Simulation summary

Task: estimate the MEAM (force field) result for Al$_3$Pt$_2$ (No. 164) (-1.2% strain applied along the [0001] axis).
Answer: lowest optical phonon at the zone centre (negative if imaginary) 142.7 cm⁻¹

Task: estimate the MACE-MPA-0 (machine-learned potential) result for Ga$_2$Ba$_3$Ge$_2$ (No. 71).
Answer: lowest optical phonon at the zone centre (negative if imaginary) 45.20 cm⁻¹

Q: What does PET-MAD-S 1.6 (machine-learned potential) give for BaAgF6 (R-3m)?
A: The lowest optical phonon at the zone centre (negative if imaginary) is -61.92 cm⁻¹.

Task: estimate the SevenNet-0 (machine-learned potential) result for Zn$_7$Pd (No. 225).
Answer: lowest optical phonon at the zone centre (negative if imaginary) 53.35 cm⁻¹

Task: estimate the BEEF-vdW result for Ti2Co3Al (R-3m).
Answer: lowest optical phonon at the zone centre (negative if imaginary) 34.10 cm⁻¹

Task: estimate the PBEsol result for InCr$_4$Mo (No. 216).
Answer: lowest optical phonon at the zone centre (negative if imaginary) 176.7 cm⁻¹

Q: What does PET-OMat-S (machine-learned potential) give for Mn$_2$Hg$_2$SeTe$_3$ (No. 156)?
A: The lowest optical phonon at the zone centre (negative if imaginary) is 21.19 cm⁻¹.

Q: What does rev-vdW-DF2 give for rocksalt BiLu (No. 225) (-1.5% strain applied along the [001] axis) (remark: doubtful: the pseudopotential, basis or grid may have caused an error)?
A: The lowest optical phonon at the zone centre (negative if imaginary) is 115.4 cm⁻¹.